Calculated properties

[PBEsol] PbPN3 [#38]: electron effective mass = 0.27 electron masses
[optB88-vdW] SrPbZr2O6 [P4/mmm] (remark: doubtful): electron effective mass = 0.85 electron masses
[revPBE+D3(BJ)] GaP [R-3m], at 12 GPa: electron effective mass = 0.27 electron masses; vs experiment: GaP (F-43m): electron mass = 0.25 m_e (n-type, cyclotron mass, B along [100], pulsed-field cyclotron resonance)
[PBE+D3(BJ)] InAlO3 [#155], (0001) plane strained biaxially by +1%, remaining dimensions unchanged: electron effective mass = 0.26 electron masses
[PBE+D3(BJ)] CdZnTe2 [#156], (0001) plane strained biaxially by +1.6%, remaining dimensions unchanged: electron effective mass = 0.07 electron masses
[PBE] ZrPtGe [#216]: electron effective mass = 1.11 electron masses
[LDA] YScInN3 [#156]: electron effective mass = 0.46 electron masses
[r2SCAN] BaSrHf2O6 [#123], under uniaxial strain of +2% in the [010] direction, other dimensions fixed: electron effective mass = 0.49 electron masses
[PBEsol] InGa5P6 [#8]: electron effective mass = 0.17 electron masses
[PBEsol] Ge3Si3N8 [#146], +2% biaxial strain parallel to (10-10): electron effective mass = 0.33 electron masses
[LDA] MgCd2ZnTe4 [#8], under uniaxial strain of +1% in the [001] direction, other dimensions fixed: electron effective mass = 0.07 electron masses
[revTPSS] AgTaO3 [R-3c], +1.5% uniaxial strain along [0001]: electron effective mass = 0.45 electron masses
[PBEsol] Pb2BiNbO6 [#25], lattice parameters set to Ba2BiNbO6 values: electron effective mass = 0.46 electron masses
[PBEsol] Al2ScInN4 [#10], +2.4% axial strain in the [001] direction: electron effective mass = 0.39 electron masses
[rSCAN] In2GeSiO7 [Cm]: electron effective mass = 0.32 electron masses
[PBEsol] SrCaHfZrO6 [F-43m], at 12 GPa: electron effective mass = 0.47 electron masses